{"formula": "L12 YPt3", "case": "with r2SCAN cell and atomic positions", "xc": "RPA", "atomisation energy per atom [eV/atom]": 6.31}